HfS3 in P21/m, Zr substituting for Hf, 1 in 12 by PET-OMAD-S+D3(BJ) (machine-learned potential) -> substitution energy -0.11 eV